Computed values

monoclinic ordered IrNiGe$_{0.75}$Si$_{1.25}$ [No. 6], sheared by +5.4% between the [100] and [001] axes; DFT (r2SCAN); density of states within about 0.4 eV of the Fermi level: 0.313 states/eV per atom
orthorhombic Ni$_6$AuCu$_2$Sn$_3$ [No. 71]; DFT (PBEsol); density of states within about 0.4 eV of the Fermi level: 0.541 states/eV per atom
orthorhombic ZrWC [No. 46]; r2SCAN+rVV10; density of states within about 0.4 eV of the Fermi level: 0.445 states/eV per atom
tetragonal TiCo$_2$PdSi$_8$ [No. 123]; DFT (LDA); density of states within about 0.4 eV of the Fermi level: 0.333 states/eV per atom